| Formula | System | Functional | Remark | Adsorption energy of the reacted state relative to the gas-phase molecule (negative if exothermic) [eV] |
|---|---|---|---|---|
| Ta(NMe2)5 adsorbed on hydroxylated monoclinic ZrO2(-111), with 4.5 bridging OH per nm² | coverage 0.75 per nm², reacted: TaC10H31N5 (with H from the surface, on O) | RPBE-D3//r²SCAN+rVV10 | not checked against measurements; other products may be lower | -1.97 |
| SiMe3(NHSiMe3) adsorbed on bare θ-TaN(0001), ending in Ta | coverage 1.12 per nm², reacted: split into Si2C5H16N (on Ta), CH2 (on Ta) and H (on Ta), 1 Si-C and 1 C-H bonds opened | vdW-DF2 | the same calculation in r2SCAN+rVV10 missed its lab check; the surface is metastable, as it has a lower form; other products may be lower | -2.85 |
| O(ads) on amorphous Al2O3, OH coverage 7.2 groups/nm² | coverage 0.90 per nm², reacted: O2H (with OH from the surface, on Al) | ωB97M-V//r²SCAN+rVV10 | not checked against measurements; one small patch, and a learned potential made the glass; the surface is metastable, as it has a lower form; other products may be lower | -1.80 |
| AlEt3 adsorbed on Mo(110), with half a layer of O in threefold hollows (2×1) | coverage 0.89 per nm², reacted: split into AlC4H10 (on O) and C2H5 (on Mo), 1 Al-C bond opened | vdW-DF2 | not checked against measurements; counts from the monomer, though the vapour can be largely dimers; other products may be lower | -2.00 |
| SiMe3(NHSiMe3) adsorbed on bare Ru(0001) | coverage 0.99 per nm², reacted: split into Si2C5H16N (on Ru) and CH3 (on Ru), 1 Si-C bond opened | vdW-DF2 | the same calculation in r2SCAN+rVV10 missed its lab check; other products may be lower | -0.21 |
| GaMe3 adsorbed on dried amorphous SiO2, with strained, exposed Si and 1.4 free OH per nm² | coverage 0.69 per nm², reacted: split into GaC2H6 (on O) and CH3 (on Si), 1 Ga-C bond opened | r²SCAN+rVV10 | this method missed its lab check; one small patch, and a learned potential made the glass; the surface is metastable, as it has a lower form; other products may be lower | -3.18 |
| NH2/Si(100)-(2×1)-F (one F bonded to each dimer atom) | coverage 0.85 per nm², reacted: its N on 2 Si, inserted into a surface bond, and in the surface 1 Si-Si bond opened | rev-vdW-DF2//r²SCAN+rVV10 | not checked against measurements; electrons probably enter the slab's conduction band, so it's sensitive to the cell and method; other products may be lower | -3.01 |
| CF2 adsorbate on a clean TiO2(101) substrate (anatase phase) | coverage 0.86 per nm², reacted: split into CF (on O and Ti) and F (on Ti), 1 C-F bond opened | RPBE-D3//r²SCAN+rVV10 | not checked against measurements; other products may be lower | -2.00 |
| HCl adsorbed on bare β-Si3N4(0001) | coverage 0.67 per nm², reacted: split into Cl (on Si) and H (on N), 1 Cl-H bond opened | r²SCAN+rVV10 | not checked against measurements; the surface is metastable, as it has a lower form; other products may be lower | -3.63 |
| XeF2 adsorbed on bare amorphous InGaZnO4 | coverage 0.86 per nm², reacted: split into Xe (on Zn) and 2 × F (on Ga), 2 Xe-F bonds opened | rev-vdW-DF2//r²SCAN+rVV10 | not checked against measurements; one small patch, and a learned potential made the glass; other products may be lower | -2.37 |
| clean GaN(10-10) with adsorbed SiH2Cl2 | coverage 1.01 per nm², reacted: split into SiH2Cl (on Ga and N) and Cl (on Ga), 1 Si-Cl bond opened | HSE06-D3//r²SCAN+rVV10 | not checked against measurements; other products may be lower | -3.54 |
| NH2 on (2×1) Si0.5Ge0.5(100) with the dimer dangling bonds saturated by chlorine, one Cl per dimer atom | coverage 0.82 per nm², reacted: its N on 1 Ge and 1 Si, inserted into a surface bond, and in the surface 1 Ge-Si bond opened | r²SCAN+rVV10 | not checked against measurements; electrons probably enter the slab's conduction band, so it's sensitive to the cell and method; one random arrangement of the alloy; other products may be lower | -2.21 |
| Si2H6 adsorbed on bare AlN(10-10) | coverage 1.08 per nm², reacted: split into Si2H4 (on N) and 2 × H (on Al), 2 Si-H bonds opened | ωB97M-V//r²SCAN+rVV10 | not checked against measurements; other products may be lower | -4.50 |
| 1,3-dimethylimidazol-2-ylidene adsorbed on 4H-SiC(0001), with one OH on each top Si atom | coverage 1.02 per nm², reacted: C5H9N2 (with H from the surface, unbound) | RPBE-D3//r²SCAN+rVV10 | not checked against measurements; an idealized termination; other products may be lower | -0.91 |
| adsorption structure of TiCl4 on bare, non-hydroxylated m-HfO2(001) | coverage 0.95 per nm², reacted: split into TiCl3 (on Hf and O) and Cl (on Hf), 1 Ti-Cl bond opened | rev-vdW-DF2//r²SCAN+rVV10 | not checked against measurements; the surface is metastable, as it has a lower form; other products may be lower | -3.44 |
| CF on clean Ge(100)-p(2×2) with buckled dimers | coverage 0.78 per nm², reacted: its C on 2 Ge, inserted into a surface bond, and in the surface 1 Ge-Ge bond opened | ωB97M-V//r²SCAN+rVV10 | the same calculation in r2SCAN+rVV10 missed its lab check; other products may be lower | -2.36 |
| clean RuAl(110) with adsorbed WCl6 | coverage 1.00 per nm², reacted: split into WCl4 (on Al and Ru) and 2 × Cl (on Al and Ru), 2 W-Cl bonds opened | vdW-DF2 | the same calculation in r2SCAN+rVV10 missed its lab check; other products may be lower | -4.16 |
| BCl3 on pristine cubic (bixbyite) In2O3(111) | coverage 0.56 per nm², reacted: split into BCl2 (on O) and Cl (on In), 1 B-Cl bond opened | r²SCAN+rVV10 | not checked against measurements; other products may be lower | -3.38 |
| Sn(NMe2)4 adsorbed on bare Cu(111) | coverage 0.67 per nm², reacted: split into SnC6H18N3 (on Cu) and C2H6N (on Cu), 1 Sn-N bond opened | r²SCAN+rVV10 | this method missed its lab check; other products may be lower | -3.11 |
| InMe3 adsorbed on fluorinated wurtzite ZnO(10-10), with 11.9 F per nm² | coverage 0.75 per nm², reacted: split into InC2H6 (on F and O) and CH3 (on Zn), 1 In-C bond opened | RPBE-D3//r²SCAN+rVV10 | not checked against measurements; the surface is metastable, as it has a lower form; other products may be lower | -1.63 |